Calculated properties

Q: What does r2SCAN+rVV10 give for CuCoSc2O6 (R3)?
A: The maximum local moment m_max is 0.87 Bohr magnetons, the net magnetization is 0.23 T and the ferromagnetic stabilization energy relative to the lowest competing magnetic order is 87 meV per magnetic atom.

Q: What does DFT (r2SCAN) give for LiSc2NbC2 (P63/mmc)?
A: The maximum local moment m_max is 0.11 Bohr magnetons, the net magnetization is 0.10 T, the abs(P(EF)) is 26 % and the ferromagnetic stabilization energy relative to the lowest competing magnetic order is 8 meV per magnetic atom.

Q: What does r2SCAN+rVV10 give for VNi3P (P4/nmm) (remark: the magnetic order is undecided)?
A: The maximum local moment m_max is 0.40 Bohr magnetons, the net magnetization is 0.24 T, the abs(P(EF)) is 11 % and the ferromagnetic stabilization energy relative to the lowest competing magnetic order is 1 meV per magnetic atom.

Task: estimate the r2SCAN+U+rVV10 result for CuMnBr4 (P2/m) (remark: the magnetic order is undecided).
Answer: maximum local moment m_max 4.44 Bohr magnetons, net magnetization 0.00 T, abs(P(EF)) 0.0 % and ferromagnetic stabilization energy relative to the lowest competing magnetic order -2 meV per magnetic atom

Task: estimate the r2SCAN+U result for Ag2CoCl4 (I-42m) (remark: the magnetic order is undecided).
Answer: maximum local moment m_max 2.59 Bohr magnetons, net magnetization 0.18 T and ferromagnetic stabilization energy relative to the lowest competing magnetic order 0.0 meV per magnetic atom

Q: What does r2SCAN+U give for dimanganese silicate (Fd-3m)?
A: The maximum local moment m_max is 4.22 Bohr magnetons, the net magnetization is 0.00 T and the ferromagnetic stabilization energy relative to the lowest competing magnetic order is -76 meV per magnetic atom.
In the lab, Mn2SiO4 (tephroite, Pnma) shows an ordered moment of 4.33 μB (single crystal, for Mn, 20 K, M2 site, antiferromagnetic component, in applied magnetic field, polarized neutron diffraction).

Q: What does DFT (r2SCAN) give for Eu2Pd4PtAu (P4/mmm) (remark: the magnetic order is undecided)?
A: The maximum local moment m_max is 6.53 Bohr magnetons, the net magnetization is 0.00 T, the abs(P(EF)) is 0.0 % and the ferromagnetic stabilization energy relative to the lowest competing magnetic order is -3 meV per magnetic atom.

Task: estimate the r2SCAN+U result for Co3Fe9O16 (P2).
Answer: maximum local moment m_max 3.95 Bohr magnetons, net magnetization 0.27 T and ferromagnetic stabilization energy relative to the lowest competing magnetic order -185 meV per magnetic atom

Task: estimate the DFT (r2SCAN) result for LaFe2H7 (Pmma).
Answer: maximum local moment m_max 2.04 Bohr magnetons, net magnetization 0.05 T, abs(P(EF)) 19 % and ferromagnetic stabilization energy relative to the lowest competing magnetic order -68 meV per magnetic atom

Q: What does DFT-PBE give for Sr2MnSbO6 (I4/m)?
A: The maximum local moment m_max is 3.08 Bohr magnetons, the net magnetization is 0.00 T and the ferromagnetic stabilization energy relative to the lowest competing magnetic order is -10 meV per magnetic atom.

Q: What does r2SCAN+U give for NaMnF5 (Immm)?
A: The maximum local moment m_max is 2.43 Bohr magnetons, the net magnetization is 0.00 T and the ferromagnetic stabilization energy relative to the lowest competing magnetic order is -9 meV per magnetic atom.

Q: What does DFT (r2SCAN) give for LaWO3 (Pnma)?
A: The maximum local moment m_max is 1.10 Bohr magnetons, the net magnetization is 0.00 T and the ferromagnetic stabilization energy relative to the lowest competing magnetic order is -358 meV per magnetic atom.

Q: What does r2SCAN+U give for CsMoP2O7 (P21/c)?
A: The maximum local moment m_max is 1.76 Bohr magnetons, the net magnetization is 0.00 T and the ferromagnetic stabilization energy relative to the lowest competing magnetic order is -2 meV per magnetic atom.

Task: estimate the DFT (r2SCAN) result for CrWI2Cl4 (P-1).
Answer: maximum local moment m_max 2.59 Bohr magnetons, net magnetization 0.00 T and ferromagnetic stabilization energy relative to the lowest competing magnetic order -176 meV per magnetic atom

Task: estimate the r2SCAN+U result for FePa2O6 (P42/mnm) (remark: the magnetic order is undecided).
Answer: maximum local moment m_max 3.53 Bohr magnetons, net magnetization 0.00 T and ferromagnetic stabilization energy relative to the lowest competing magnetic order 0.0 meV per magnetic atom

Task: estimate the r2SCAN+U result for PrMn2O5 (Pbam) (remark: 4f moments left out; the magnetic order is undecided).
Answer: maximum local moment m_max 3.28 Bohr magnetons, net magnetization 0.86 T and ferromagnetic stabilization energy relative to the lowest competing magnetic order 0.0 meV per magnetic atom

Task: estimate the r2SCAN+U result for Ra2VSi2O7Cl (P4bm).
Answer: maximum local moment m_max 1.53 Bohr magnetons, net magnetization 0.00 T and ferromagnetic stabilization energy relative to the lowest competing magnetic order -2 meV per magnetic atom

Q: What does DFT (r2SCAN) give for Y2Co15Ga2 (R-3m)?
A: The maximum local moment m_max is 1.84 Bohr magnetons, the net magnetization is 1.14 T and the abs(P(EF)) is 51 %.

Task: estimate the r2SCAN+U result for LaMn2AsF4 (P3m1).
Answer: maximum local moment m_max 4.04 Bohr magnetons, net magnetization 0.00 T and ferromagnetic stabilization energy relative to the lowest competing magnetic order -33 meV per magnetic atom

Q: What does DFT (r2SCAN) give for FeIr4Al3 (I41/amd)?
A: The maximum local moment m_max is 3.43 Bohr magnetons, the net magnetization is 0.50 T, the abs(P(EF)) is 66 % and the ferromagnetic stabilization energy relative to the lowest competing magnetic order is 18 meV per magnetic atom.

Task: estimate the DFT (r2SCAN) result for Hf3V2Pt3C (P63/mcm).
Answer: maximum local moment m_max 1.40 Bohr magnetons, net magnetization 0.00 T, abs(P(EF)) 0.0 % and ferromagnetic stabilization energy relative to the lowest competing magnetic order -55 meV per magnetic atom

Task: estimate the DFT (r2SCAN) result for CsMnTaS4 (I-4).
Answer: maximum local moment m_max 4.10 Bohr magnetons, net magnetization 0.00 T and ferromagnetic stabilization energy relative to the lowest competing magnetic order -2.5 meV per magnetic atom

Q: What does r2SCAN+U give for Sr2CoIrO6 (P-1)?
A: The maximum local moment m_max is 2.63 Bohr magnetons and the net magnetization is 0.00 T.

Q: What does DFT (r2SCAN) give for HfFeCo (Imma)?
A: The maximum local moment m_max is 2.51 Bohr magnetons, the net magnetization is 0.80 T, the abs(P(EF)) is 32 % and the ferromagnetic stabilization energy relative to the lowest competing magnetic order is 58 meV per magnetic atom.